Simulation summary

According to RPBE//rev-vdW-DF2, the reaction chd* → cyclo[CH$_2$CHCHCHCHCH]* + H* on Mo(110) precovered with 1.7 C$_6$H$_6$ per nm² (1.75 nm² cell, chd: 1,3-cyclohexadiene) has a forward activation barrier from the adsorbed reactant of 0.30 eV.
According to RPBE//rev-vdW-DF2, CH$_3$CH$_2$I* → CH$_2$CH$_2$I* + H* on Ir(111) precovered with 7.8 CO/nm² (in-plane cell area 1.03 nm²) (remark: the layer rearranges into a higher form than its reference, and a lower one may exist; the barrier may be too high, as the path starts above the reactants' lowest state; the reactant is unbound in this method, so this means little) has a forward activation barrier from the adsorbed reactant of 2.41 eV.
According to r²SCAN+rVV10//rev-vdW-DF2, the reaction CHCHCCHCHCHCCH* → CHCHCCHCHCHCC* + H* on Rh(100) (remark: the same calculation in rev-vdW-DF2 missed its lab check) has a forward activation barrier from the adsorbed reactant of 0.80 eV.
According to r²SCAN+rVV10//rev-vdW-DF2, the surface reaction CH$_3$OH* → CH$_2$OH* + H* over Ru(0001) at a Me-amd coverage of 3.1 per nm² (1.59 nm² cell, Me-amd: N,N'-dimethylacetamidinate) (remark: the same calculation in rev-vdW-DF2 missed its lab check on clean surfaces' barriers) has a forward activation barrier from the adsorbed reactant of 0.60 eV, a reverse activation energy relative to the separately adsorbed products of 1.09 eV and a transition-state energy relative to the gas-phase reactant of 0.25 eV.
At the r²SCAN+rVV10//rev-vdW-DF2 level, the elementary step HCHO* + * → HCO* + H* on NiAl(100) with Al termination (remark: the same calculation in rev-vdW-DF2 missed its lab check) shows a forward activation barrier from the adsorbed reactant of 0.82 eV and a transition-state energy relative to the gas-phase reactant of -2.15 eV.